Computed values

According to mBEEF, the neutral Cd vacancy (site 5 of 5) in Cd5ZnSe4Te2 (Cm) (36-atom cell, from the pure elements) (remark: doubtful: it includes the strain energy of another functional's geometry) has a defect formation energy of 3.28 eV. According to r2SCAN meta-GGA, Fe4Pt3Pd2(0 0 1) (C2/m) (23.0 Å film) has a vacuum work function of 4.83 eV. According to r2SCAN meta-GGA, Ag at the Pt position (site 2 of 3) in BaPt2P3 (P21/c) (1 in 8) has a lattice parameter along the a axis of 8.482 Å, a lattice constant b of 5.804 Å, a unit-cell parameter c of 11.68 Å, an average distance from the impurity site to the 4 nearest atoms of 2.507 Å and a volumetric strain based on volume per atom of 0.942 %. At the TM level, BaSr2Au3O6 (C2/m) shows a cell volume per atom of 20.8 Å³ per atom. At the r2SCAN meta-GGA level, RuPtNi2 (P4/mmm) (remark: doubtful) shows a mean magnitude of the group velocity on the Fermi surface of 3.357 10⁵ m/s. According to HSE06 hybrid DFT, the neutral Ge vacancy (site 3 of 4) in ordered Si0.5Ge0.5 (R3) (48-atom cell) has a calculated widest gap in the density of states around E_F of 0.322 eV and a calculated electronic gap between occupied and empty levels of 0.000 eV. In experiments on Si0.5Ge0.5 (alloy, amorphous), the optical gap is 1.43 eV (film, hydrogenated a-Si,Ge:H, about 50 at.% Ge, magnetron sputtered, Tauc plot). At the r2SCAN meta-GGA level, NaRuPb2O6(0 0 1) (P21/c) (16.1 Å film) shows a total magnetic moment per atom of 0.14 μB/atom. At the DFT (PBEsol) level, a neutral Pt-on-As antisite defect in Pt5GaAs (P4/mmm) (28-atom cell, from the pure elements) shows a defect formation energy of 2.07 eV.